## Ru(0001) with 1 ML of H in fcc hollow sites, reaction Hf(MeCp)2Me(OMe) → C14H19HfO* + H* (by C-H scission; Hf(MeCp)2Me(OMe) = methoxo(methyl)bis(methylcyclopentadienyl)hafnium), lateral cell area: 1.01 nm²
optB88-vdW//r²SCAN+rVV10 results
remark: not checked against measurements
energy of the adsorbed products relative to the separated reactants, with surface annealing: 0.31 eV

## clean (110) surface of tungsten, reaction Zr(NMe2)4 → C8H23N4Zr* + H* (by C-H scission; Zr(NMe2)4 = tetrakis(dimethylamido)zirconium) at a full inhibitor layer of aniline (bound by aniline → C6H6N* + ½ H2; 2.7 per nm²), lateral cell area: 1.48 nm²
r²SCAN+rVV10 results
remark: an unconfirmed saddle
Bader partial charge on the reacting W atom in the transition-state structure: 0.32 e
Bader partial charge on the reacting C atom in the transition-state structure: 0.51 e
Bader partial charge on the reacting H atom in the transition-state structure: -0.27 e